Calculated properties

Crystal  Space group  System  Method  Remark  Work function [eV]  experiment
dhcp Al (0001)  -  film thickness 4.7 Å  DFT-PBE  -  4.24  Al (Fm-3m): work function = 4.2 eV (average value)
monoclinic MgZn4O5 (100)  C2/m  film thickness 8.7 Å  DFT-PBEsol  -  4.99  -
orthorhombic PtSi (010)  Pnma  film thickness 7.2 Å  optB88-vdW  -  5.10  PtSi (Pnma): work function = 5.4 eV (approximate mid-value of reported values)
cubic BeCo2Si (110)  Fm-3m  film thickness 7.5 Å  DFT (LDA)  -  5.38  -
monoclinic Hf3S2Se2Te2  C2/m  two-dimensional (2D) nanosheet, number of layers: 2  rev-vdW-DF2  -  5.12  -
AlB2P2As  Imm2  (010) surface, 5.2 Å film  DFT-PBEsol  -  5.21  -
W2Mo2TeSe7  -  two-dimensional (2D) nanosheet  DFT-PBEsol  doubtful  5.02  -
monoclinic CoNiAl2 (100)  P2_1  film thickness 13.7 Å  DFT-PBEsol  -  4.63  -
Ge-IV (110)  -  slab thickness 9.8 Å, H-passivated  PW91  -  4.35  -
marcasite CrSb2 (001)  -  film thickness 6.3 Å  DFT-r2SCAN  not the ground state  4.26  -
TaMoSe4  -  two-dimensional (2D) nanosheet  revPBE  -  5.31  -
monoclinic Li3Mg2 (001)  C2/m  film thickness 8.9 Å  DFT-PBE  -  3.13  -